Simulation summary

Formula & System & Method & Result \\
\hline
Ru–Au pair (neutral atoms, isolated) & most stable electronic state found within the spin-unrestricted approach & scalar-relativistic r2SCAN & expectation value of the total spin-squared operator S² at r = 1.5 Å 3.76; expectation value of the total spin-squared operator S² at r = 1.6 Å 3.76; expectation value of the total spin-squared operator S² at r = 1.8 Å 3.79; expectation value of the total spin-squared operator S² at r = 2 Å 3.78; expectation value of the total spin-squared operator S² at r = 2.2 Å 3.78; expectation value of the total spin-squared operator S² at r = 2.4 Å 3.78 \\
Rb–Pt pair (neutral atoms, isolated) & most stable electronic state found within the spin-unrestricted approach & scalar-relativistic r2SCAN & expectation value of the total spin-squared operator S² at r = 1.4 Å 0.76; expectation value of the total spin-squared operator S² at r = 1.5 Å 0.76; expectation value of the total spin-squared operator S² at r = 1.6 Å 0.76; expectation value of the total spin-squared operator S² at r = 1.8 Å 0.76; expectation value of the total spin-squared operator S² at r = 2 Å 0.76; expectation value of the total spin-squared operator S² at r = 2.2 Å 0.75 \\
Co–Zr pair (neutral atoms, isolated) & most stable electronic state found within the spin-unrestricted approach & scalar-relativistic r2SCAN & expectation value of the total spin-squared operator S² at r = 0.25 Å 0.75; expectation value of the total spin-squared operator S² at r = 0.3 Å 0.76; expectation value of the total spin-squared operator S² at r = 0.35 Å 0.76; expectation value of the total spin-squared operator S² at r = 0.4 Å 0.76; expectation value of the total spin-squared operator S² at r = 0.45 Å 0.76; expectation value of the total spin-squared operator S² at r = 0.5 Å 0.76 \\
C–In pair (neutral atoms, isolated) & most stable electronic state found within the spin-unrestricted approach & scalar-relativistic r2SCAN & expectation value of the total spin-squared operator S² at r = 0.45 Å 0.76; expectation value of the total spin-squared operator S² at r = 0.5 Å 0.76; expectation value of the total spin-squared operator S² at r = 0.6 Å 0.76; expectation value of the total spin-squared operator S² at r = 0.7 Å 0.76; expectation value of the total spin-squared operator S² at r = 0.8 Å 0.76; expectation value of the total spin-squared operator S² at r = 0.9 Å 0.75 \\
He–Zn pair (neutral atoms, isolated) & most stable electronic state found within the spin-unrestricted approach & scalar-relativistic r2SCAN & expectation value of the total spin-squared operator S² at r = 0.05 Å 2.01; expectation value of the total spin-squared operator S² at r = 0.07 Å 2.00; expectation value of the total spin-squared operator S² at r = 0.1 Å 2.00; expectation value of the total spin-squared operator S² at r = 0.125 Å 2.00; expectation value of the total spin-squared operator S² at r = 0.15 Å 2.00; expectation value of the total spin-squared operator S² at r = 0.2 Å 2.00 \\
Ne–Re pair (neutral atoms, isolated) & most stable electronic state found within the spin-unrestricted approach & scalar-relativistic r2SCAN & expectation value of the total spin-squared operator S² at r = 2 Å 8.79; expectation value of the total spin-squared operator S² at r = 2.2 Å 8.79; expectation value of the total spin-squared operator S² at r = 2.4 Å 8.79; expectation value of the total spin-squared operator S² at r = 2.6 Å 8.79; expectation value of the total spin-squared operator S² at r = 2.8 Å 8.79; expectation value of the total spin-squared operator S² at r = 3 Å 8.79 \\
He–Bi pair (neutral atoms, isolated) & most stable electronic state found within the spin-unrestricted approach & scalar-relativistic r2SCAN & expectation value of the total spin-squared operator S² at r = 0.35 Å 0.76; expectation value of the total spin-squared operator S² at r = 0.4 Å 0.76; expectation value of the total spin-squared operator S² at r = 0.45 Å 0.76; expectation value of the total spin-squared operator S² at r = 0.5 Å 0.76; expectation value of the total spin-squared operator S² at r = 0.6 Å 0.76; expectation value of the total spin-squared operator S² at r = 0.7 Å 0.76 \\
Sr–Sb pair (neutral atoms, isolated) & most stable electronic state found within the spin-unrestricted approach & scalar-relativistic r2SCAN & expectation value of the total spin-squared operator S² at r = 2.2 Å 0.76; expectation value of the total spin-squared operator S² at r = 2.4 Å 0.76; expectation value of the total spin-squared operator S² at r = 2.6 Å 0.86; expectation value of the total spin-squared operator S² at r = 2.8 Å 0.92 \\
Al–Ba pair (neutral atoms, isolated) & most stable electronic state found within the spin-unrestricted approach & scalar-relativistic r2SCAN & expectation value of the total spin-squared operator S² at r = 2 Å 0.78; expectation value of the total spin-squared operator S² at r = 2.2 Å 0.78; expectation value of the total spin-squared operator S² at r = 2.4 Å 3.76; expectation value of the total spin-squared operator S² at r = 2.6 Å 3.75 \\
Mn–Sb pair (neutral atoms, isolated) & most stable electronic state found within the spin-unrestricted approach & scalar-relativistic r2SCAN & expectation value of the total spin-squared operator S² at r = 1.3 Å 12.01; expectation value of the total spin-squared operator S² at r = 1.4 Å 12.01; expectation value of the total spin-squared operator S² at r = 1.5 Å 12.01; expectation value of the total spin-squared operator S² at r = 1.6 Å 12.01; expectation value of the total spin-squared operator S² at r = 1.8 Å 6.36; expectation value of the total spin-squared operator S² at r = 2 Å 6.61 \\
an isolated pair of neutral Ga and Mo atoms & lowest electronic state found, spin-unrestricted & scalar-relativistic r2SCAN & expectation value of the total spin-squared operator S² at r = 1.3 Å 3.77; expectation value of the total spin-squared operator S² at r = 1.4 Å 3.78; expectation value of the total spin-squared operator S² at r = 1.5 Å 3.79; expectation value of the total spin-squared operator S² at r = 1.6 Å 3.80; expectation value of the total spin-squared operator S² at r = 1.8 Å 3.85; expectation value of the total spin-squared operator S² at r = 2 Å 8.88 \\
Sr–Bi pair (neutral atoms, isolated) & most stable electronic state found within the spin-unrestricted approach & scalar-relativistic r2SCAN & expectation value of the total spin-squared operator S² at r = 0.35 Å 0.75; expectation value of the total spin-squared operator S² at r = 0.4 Å 3.77; expectation value of the total spin-squared operator S² at r = 0.45 Å 8.76; expectation value of the total spin-squared operator S² at r = 0.5 Å 9.65; expectation value of the total spin-squared operator S² at r = 0.6 Å 3.77; expectation value of the total spin-squared operator S² at r = 0.7 Å 0.75 \\